Simulation summary

* bare Ru(0001), reaction Al(iBu)3 → C12H26Al* + H* (by C-H scission; Al(iBu)3 = triisobutylaluminium), 1.57 nm² cell: r²SCAN+rVV10 d$_{TS}$(C–H) of the bond cleaved in the reaction 1.54 angstrom, lower bound on the imaginary frequency along the reaction coordinate at the transition state 928 1/cm
* clean copper (111) surface, reaction AcOH → C2H3O2* + H* (by C-H scission; AcOH = acetic acid), supercell area of 0.88 nm²: r²SCAN+rVV10 d$_{TS}$(C–H) of the bond cleaved in the reaction 1.74 angstrom, lower bound on the imaginary frequency along the reaction coordinate at the transition state 887 1/cm
* clean molybdenum (110) surface, reaction C4H10N* → C4H9N + H* at a full inhibitor layer of butylamine (bound by BuNH2 → C4H10N* + ½ H2; 5.9 per nm²), supercell area of 1.54 nm²: r²SCAN+rVV10 d$_{TS}$(C–H) of the bond cleaved in the reaction 1.73 angstrom, lower bound on the imaginary frequency along the reaction coordinate at the transition state 981 1/cm